Computed values

amorphous Ga-Zn oxide (Ga:Zn = 2:1), O atom (bonded to 2 Ga and 1 Zn; 3.02 Å from the defect) at an O vacancy holding one H (charge -1; as H on metal; the missing O was bonded to 3 Ga; nearest metals Ga at 1.7 Å, Ga at 1.8 Å, Ga at 2.2 Å, Zn at 2.9 Å and Ga at 3.1 Å) by LAK on r2SCAN geometries (remark: such values missed their lab check; a learned potential made the glass; metals trap two of the electrons) -> ¹⁷O quadrupolar coupling constant C_Q 5.37 MHz